Computed values

harmonic transition-state theory on RPBE//rev-vdW-DF2 predicts that the Al(CH3)I* → AlI* + CH3* step on the Al-terminated (110) facet of γ-TiAl has a log10 of the forward rate constant in s⁻¹ (200 °C) of 7.9, a log10 of the forward rate constant in s⁻¹ (300 °C) of 8.7, a log10 of the forward rate constant in s⁻¹ (400 °C) of 9.2 and a log10 of the backward rate constant in s⁻¹ (300 °C, per site at unit coverages) of 10.3.
ωB97M-V//r2SCAN+rVV10 gives the etch step (*Ge)(*GeH)(*Si)SiF + HF(g) + H2O(g) → (*Ge)(*Si)SiF2 + *GeH2 + H2O(g) (HF breaking the Si-Ge dimer bond, with H2O as the proton's relay) on Si0.5Ge0.5(100)-(2×1), with one H on each dimer atom (at a site where one Si atom starts bonded to F at 1.61, Si at 2.36, Ge at 2.39, Ge at 2.45 Å, 1.22 nm² cell) (remark: r2SCAN+rVV10 missed its lab check on barriers; a higher saddle may lie on the way; a lower path may exist; one random arrangement of the alloy; the saddle covers only a later part of the step; the saddle covers only part of the step) a reverse barrier (from the adsorbed products) of 1.88 eV.
r2SCAN+rVV10 gives the reaction O-H* + HfCl4 → O-HfCl3* + HCl at a full inhibitor layer of butylamine (bound by BuNH2 + OH* → C4H10N* + H2O; 4.2 per nm²), less one molecule per cell, on amorphous HfO2 with 6.7 OH per nm² (1.19 nm² cell) (remark: an unconfirmed saddle; one patch of a glass that a learned potential made) a reacting H-Cl distance at the transition state of 1.30 Å, a reacting Hf-O distance at the transition state of 1.98 Å, a reacting O-H distance at the transition state of 2.09 Å and a reacting Hf-Cl distance at the transition state of 2.86 Å.
r2SCAN+rVV10 gives one CO molecule in amorphous phase of SiO2 (at one cell's bottleneck, in a ring of 7 Si and 7 O atoms, centred 2.22 Å from the nearest atom of the undisturbed glass, closest contact O to O 2.55 Å, at the transition state) (remark: a learned potential made the glass) a harmonic wavenumber of the guest with the glass held still (highest mode) of 2180 cm-1, a harmonic wavenumber of the guest with the glass held still (2nd highest mode) of 270 cm-1, a harmonic wavenumber of the guest with the glass held still (3rd highest mode) of 220 cm-1, a harmonic wavenumber of the guest with the glass held still (4th highest mode) of 210 cm-1 and a harmonic wavenumber of the guest with the glass held still (5th highest mode) of 180 cm-1.
r2SCAN gives C segregated to the coincidence interface between Ir(111) and Ti(0001) (16:13 surface-cell matching with a 13.9° twist, titanium strained in plane by 2.7% and 2.7%, one interstitial solute per 1.02 nm² at its most stable site) (remark: not checked against measurements; an idealized interface, with no sites tried inside the Ti; the interface's composition is only metastable; a lower structure may exist) a segregation energy from an interstitial site in bulk Ir (negative if bound) of -2.42 eV.
r2SCAN+rVV10 predicts that beryllium-doped wurtzite ZnO (41.7% of cation sites) (zero stress, one Zn28Be20O48 special quasirandom structure (SQS)) has a mean Bader charge of Zn of 1.28 e, a mean Bader charge of Be of 1.76 e and a mean Bader charge of O of -1.48 e.
PBEsol on HSE06 geometries gives the Al_{Si}–Co_{i} complex in diamond cubic elemental silicon (charge 0, spin 1, about C3v symmetry, nucleus: Si with 4 Si at 2.35 to 2.36 Å, 4.48 Å from the atom with the most spin, mean of 6 alike) (remark: the isotropic part lacks core polarization) an isotropic ²⁹Si hyperfine coupling a of -5.08 MHz and an axial ²⁹Si hyperfine coupling b (A∥ = a + 2b) of -1.13 MHz.
r2SCAN predicts that one N atom replacing one O atom in a-InGaZnO4 at a reduced density of 5.24 g/cm³ (at an O position whose bonds measured 1.81 and 1.85 Å to Ga and 2.01 Å to Zn before the defect was introduced) (remark: a learned potential made the glass; not checked against measurements, and a related check on crystals missed; the RPA puts such levels lower in energy; one site in one model; may include the glass's own relaxation; includes a lasting rearrangement of the glass) has a transition level below conduction band (+1/-1) of 0.74 eV.
r2SCAN+rVV10 predicts that an inhibitor layer of 1-octanethiol (bound by OctSH → C8H17S* + ½ H2) on bare Ru(0001) (1.57 nm² cell, 0.6 molecules per nm²) has a work function of 4.12 eV.
rev-vdW-DF2 gives the band of the bend of NH bonded to three Ga (the higher in wavenumber of 2 such; 10 modes per cell) on GaN(10-10), with one OH on each top Ga and one H on each top N (1.0 nm² cell) a harmonic wavenumber (intensity-weighted mean) of 966 cm-1.
rev-vdW-DF2 gives F_ad on the Al/Ir-terminated (110) facet of IrAl a zero-point energy change on adsorption of 0.05 eV, a net Bader charge on the adsorbate of -0.88 e, a work function change on adsorption (one adsorbate per 1.02 nm²) of 0.53 eV and a highest harmonic wavenumber of the adsorbate of 566 cm-1.
RPBE gives the Ta solute–vacancy exchange jump into a neighboring Mo site of cubic molybdenum [Im-3m] (jump vector (0.5, 0.5, 0.5) in fractional coordinates, jump length 2.73 Å) (remark: not checked against measurements) an energy barrier of 1.25 eV.
ωB97M-V//ωB97X-D3(BJ) gives gaseous NbO(OMe)⁻ (quartet, anion of: methoxooxoniobium) (remark: the doublet is spin-contaminated, so the true gap may differ much; a ground state's spin is unsure) an electronic energy of the doublet relative to the quartet of 0.07 eV.
r2SCAN ΔSCF predicts that an In atom (neighbours O at 2.07, 2.10, 2.12, 2.21, 2.30 and 2.33 Å; nearest metal Zn at 2.97 Å) in amorphous In-Ga-Zn oxide (In:Ga:Zn = 1:1:4) (defect-free, quenched sample 4) (remark: not checked against measurements; a learned potential made the glass) has a core-level In 3d binding-energy shift (relative to its element's mean in the defect-free film) of -0.05 eV.
r2SCAN+rVV10 gives AlCl3 on a Ge(100)-(2×1) slab whose dimers each hold one SH and one H, with all SH on the same side of the row (0.78 intact molecules per nm²) a deformation energy of the surface of 0.24 eV, a deformation energy of the adsorbate of 0.47 eV, an interaction energy of the deformed adsorbate and surface of -2.05 eV, a nonlocal dispersion term of the adsorption energy of -0.29 eV, a zero-point energy change on adsorption of 0.02 eV and a highest harmonic wavenumber of the adsorbate of 568 cm-1.
r2SCAN-D4//ωB97X-D3(BJ) predicts that the gas-phase dissociative electron attachment e⁻ + AlMe2(OtBu) → AlMe2⁻ + OtBu (remark: not checked against measurements) has a thermochemical threshold energy at 0 K of 4.09 eV.